{"formula": "Cs2Rb7Br9", "sg": "Amm2", "xc": "r2SCAN", "density [g/cm³]": 3.06, "energy above competing phases [meV/atom]": 54, "cohesive energy [eV/atom]": 2.98}
{"formula": "TlWF7", "sg": "R3", "xc": "r2SCAN+rVV10", "density [g/cm³]": 6.71, "energy above competing phases [meV/atom]": -69, "cohesive energy [eV/atom]": 4.63}
{"formula": "Tb2O2BrCl", "sg": "P4/nmm", "xc": "rev-vdW-DF2", "density [g/cm³]": 6.95, "energy above competing phases [meV/atom]": -7}
{"formula": "Y2Sc5Cl10", "sg": "C2/m", "xc": "r2SCAN", "density [g/cm³]": 2.81, "energy above competing phases [meV/atom]": 30, "cohesive energy [eV/atom]": 4.43, "states at Fermi level [per eV per atom]": 0.27}
{"formula": "potassium bisulfate", "sg": "P212121", "xc": "r2SCAN+rVV10", "density [g/cm³]": 2.48, "energy above competing phases [meV/atom]": 17, "cohesive energy [eV/atom]": 4.22, "measured": "KHSO4 (mercallite, Pbca): density 2.3 g/cm³"}
{"formula": "K2InAlS4", "sg": "I-4", "xc": "r2SCAN+rVV10", "density [g/cm³]": 2.76, "energy above competing phases [meV/atom]": 45, "cohesive energy [eV/atom]": 3.87}
{"formula": "CsRb2As", "sg": "P-3m1", "xc": "r2SCAN+rVV10", "density [g/cm³]": 3.64, "energy above competing phases [meV/atom]": 7, "cohesive energy [eV/atom]": 1.81}
{"formula": "AgScZr2O6", "sg": "P2/m", "xc": "r2SCAN", "density [g/cm³]": 3.96, "energy above competing phases [meV/atom]": 183, "cohesive energy [eV/atom]": 6.59}
{"formula": "CaMnP2", "sg": "P21/m", "xc": "r2SCAN", "density [g/cm³]": 3.42, "cohesive energy [eV/atom]": 3.95, "states at Fermi level [per eV per atom]": 0.05}
{"formula": "PbNi2F6", "sg": "P42/mnm", "xc": "r2SCAN+U", "density [g/cm³]": 5.95, "energy above competing phases [meV/atom]": 56}
{"formula": "Sc3Ti2Ga4", "sg": "P63/mcm", "xc": "PBE", "density [g/cm³]": 5.13, "energy above competing phases [meV/atom]": 47, "cohesive energy [eV/atom]": 4.20, "states at Fermi level [per eV per atom]": 0.87}
{"formula": "CaSm2BeO5", "sg": "P212121", "xc": "HSE06", "density [g/cm³]": 6.73, "energy above competing phases [meV/atom]": 4}
{"formula": "BaRh2Sn2", "sg": "I4/mmm", "case": "spin polarisation off", "xc": "r2SCAN", "density [g/cm³]": 7.94, "cohesive energy [eV/atom]": 4.55, "states at Fermi level [per eV per atom]": 0.337}
{"formula": "RbMo2F6", "sg": "I-4m2", "xc": "r2SCAN+U", "density [g/cm³]": 3.91, "energy above competing phases [meV/atom]": 132}
{"formula": "P2Te2O9", "sg": "Cc", "xc": "r2SCAN", "density [g/cm³]": 4.48, "energy above competing phases [meV/atom]": -23, "cohesive energy [eV/atom]": 4.58}
{"formula": "Ca2PdSb", "sg": "Fm-3m", "xc": "r2SCAN+rVV10", "density [g/cm³]": 5.28, "energy above competing phases [meV/atom]": 163, "cohesive energy [eV/atom]": 3.78, "states at Fermi level [per eV per atom]": 0.32}
{"formula": "Na4Fe7O12", "sg": "C2", "xc": "r2SCAN", "density [g/cm³]": 4.59, "energy above competing phases [meV/atom]": 87, "cohesive energy [eV/atom]": 4.75}
{"formula": "Cs2MnCl6", "sg": "Fm-3m", "xc": "r2SCAN+U", "density [g/cm³]": 3.24, "energy above competing phases [meV/atom]": -45}
{"formula": "Bi4Al3I13", "sg": "Cm", "xc": "r2SCAN+D4", "density [g/cm³]": 4.79, "energy above competing phases [meV/atom]": 40}
{"formula": "arsenic trisulfide", "sg": "P63cm", "xc": "r2SCAN+rVV10", "density [g/cm³]": 3.19, "energy above competing phases [meV/atom]": 26, "cohesive energy [eV/atom]": 3.22, "measured": "As2S3 (orpiment, P21/c): density 3.49 g/cm³ (from X-ray cell); As2S3 (phase not stated): cohesive energy 3.32 eV per atom (heats of formation)"}
{"formula": "NbPS", "sg": "Immm", "xc": "r2SCAN", "density [g/cm³]": 5.28, "energy above competing phases [meV/atom]": 42, "cohesive energy [eV/atom]": 5.22, "states at Fermi level [per eV per atom]": 0.46, "measured": "density 5.29 g/cm³ (powder)"}
{"formula": "Li2ZnB2O5", "sg": "Cm", "xc": "r2SCAN", "density [g/cm³]": 3.20, "energy above competing phases [meV/atom]": 53, "cohesive energy [eV/atom]": 5.45}
{"formula": "WMn4B5", "sg": "I41/a", "xc": "r2SCAN", "density [g/cm³]": 8.48, "energy above competing phases [meV/atom]": 52, "cohesive energy [eV/atom]": 5.59, "states at Fermi level [per eV per atom]": 0.36}
{"formula": "U2O2Cl5", "sg": "Cmmm", "xc": "r2SCAN+rVV10", "density [g/cm³]": 4.75, "energy above competing phases [meV/atom]": 18, "cohesive energy [eV/atom]": 5.28, "states at Fermi level [per eV per atom]": 0.67}